Computed values

rock-salt AgBr (space group Fm-3m) by r2SCAN+D3 => G (polycrystalline average) 10.7 GPa, isotropic Young's modulus 30.0 GPa, effective isotropic Poisson ratio 0.398, C11 74.7 GPa, C12 36.1 GPa, C13 36.1 GPa [measured: shear modulus = 8.78 GPa (rock salt, single crystal, 300 K, Hill average of measured single-crystal constants, ultrasonic pulse), Young's modulus = 25.3 GPa, Poisson's ratio = 0.399, C11 = 56.3 GPa (cubic, single crystal, 298 K), C12 = 32.7 GPa (NaCl type, single crystal, 300 K)]